Calculated properties

K4Cu4SeS3 in Imm2, -1.2% biaxial strain in the (010) plane by PBEsol → volume per atom 21.3 Å3/atom
Cd4SnSiO8 in P2/m by PBEsol → me* 0.16 m₀
CuAl5 in I4/mcm by r2SCAN → volume per atom 16.1 Å3/atom
V4CN3 in Pmm2 by LAK → heat of formation -0.98 eV per atom
Sc2N in P63mc, +1.2% biaxial strain in the (11-20) plane by HSE06 → computed energy band gap 0.00 eV
Ba2HfTaO6 in Fm-3m by SevenNet-0 (machine-learned potential) → bulk modulus B0 155 GPa
MgZn2Se3 in P3m1 by LDA → computed Eg^dir 1.459 eV
Mg3BN3 in P4/mmm by PET-MAD-S 1.6 (machine-learned potential) → bulk modulus B0 118 GPa
Ta4Mo in I4/m by r2SCAN → crystal density 15.53 g/cm3, mean distance to the closest neighbouring atom 2.765 Å, unit-cell edge length a 7.357 Å, lattice constant c 3.238 Å, average of the 14 shortest interatomic distances from the Ta site 3.028 Å
MgGaPO in Pca21 by PBEsol → harmonic average of the effective mass of holes over crystal directions 2.265 m₀, isotropic shear modulus μ (Hill approximation) 38.60 GPa, E_VRH 101.3 GPa, ν (Hill average) 0.313, longitudinal sound velocity vl (polycrystalline) 6.200 km s⁻¹
LuNbSe4 in C2/c by r2SCAN+SOC → volume per atom 24.2 Å3/atom
In2MnZnF6 in Fm-3m by DSH → magnetic moment per atom 0.50 μB per atom
ZrGaInAl in Pmmm by WC → density of states N(E) averaged over approximately EF ± 0.2 eV 0.408 states/eV per atom, mean Fermi speed 6.455 10⁵ m/s
NbAs in I41md, +1.2% biaxial strain in the (100) plane by PET-MAD-S 1.6 (machine-learned potential) → lowest zone-centre optic mode frequency (negative when imaginary) 141.0 cm-1
Y2AgAuTe in Amm2 by r2SCAN-L → computed energy band gap 0.00 eV
Ni2ZrTiO6 in R3 by mTASK → magnetic moment per atom 0.40 μB per atom
MgBeSe2 in I-42d by SG4 → C33 69.95 GPa, C44 37.89 GPa, ν (Hill average) 0.316, longitudinal sound velocity vl (polycrystalline) 5.044 km s⁻¹, shear sound speed (polycrystalline) 2.615 km s⁻¹, Debye temperature ΘD from the average sound velocity 316.3 K
SrBeSbH in P3m1, +3% uniaxial strain along [0001] by PBEsol → strain energy Es 3.496 meV per atom, longitudinal stress in uniaxial tension (+) or compression (−) 2.056 GPa
ReB2-type RuB2, +2% uniaxial strain along [0001] by LDA → density of states N(E) averaged over approximately EF ± 0.2 eV 0.355 states/eV per atom, longitudinal stress in uniaxial tension (+) or compression (−) 15.23 GPa
TiVGe2Si2 in F222, on the lattice of TiNbGe2Si2 by HSE06 → computed energy band gap 0.00 eV
SrHg2O3 in Immm by AM05 (remark: doubtful: it includes the strain energy of another functional's geometry) → heat of formation -0.97 eV per atom
Li2AgAsS4 in I-42m by r2SCAN → harmonic average of the effective mass of holes over crystal directions 1.285 m₀
SrCo3AlGa in P63/mmc by PBEsol → ΔH_mix relative to SrCo3Ga2 (P6/mmm) and SrCo3Al2 (P6/mmm) 1.606 meV per atom, ν (Hill average) 0.274, longitudinal sound velocity vl (polycrystalline) 5.439 km s⁻¹, shear sound speed (polycrystalline) 3.033 km s⁻¹, Debye temperature ΘD from the average sound velocity 406.1 K
RuPtO4 in Cmmm, at 2 GPa by optPBE-vdW → lowest zone-centre optic mode frequency (negative when imaginary) -51.67 cm-1